Compound  Space group  Case  Method  Workfunction [eV]
Ta4ZnB  No. 124  (100) facet  r²SCAN  4.27
La3Zn11  No. 71  (001) facet  r2SCAN+rVV10  2.92
HfIrGe  No. 62  (100) facet  GGA-PBEsol  3.37
Au2Sb3  P63/mmc  (10-12) surface  r2SCAN+D4  4.60
ordered Hf0.5Zr2.5Si2  No. 83  (111) facet  r²SCAN  4.07
ZrTiInN  No. 164  (10-10) facet  r²SCAN  3.79
MoPt2  No. 71  (001) facet  RPBE  5.24
Y2In  Pnma  (012) surface  r²SCAN  3.56
HfPtSi  No. 62  (210) facet  LDA  4.68
Sc5SbSe4  No. 71  (011) facet  r²SCAN  2.58
Mg2Pd2Ga  No. 71  (013) facet  r²SCAN  3.94
Ti11B24As  No. 166  (01-12) facet  r²SCAN  4.23